Computed values

monoclinic ordered In0.125Al0.875N (Cm, no. 8), platinum at the indium position (Pt_In), chemically ordered alloy; r2SCAN; minimum Pt–N interatomic distance in charge state +3 1.93 Å; displacement of Pt from the lattice site in charge state +3 0.09 Å; minimum Pt–N interatomic distance in charge state +2 1.98 Å; displacement of Pt from the lattice site in charge state +2 0.14 Å; minimum Pt–N interatomic distance in charge state 0 2.09 Å; displacement of Pt from the lattice site in charge state 0 0.07 Å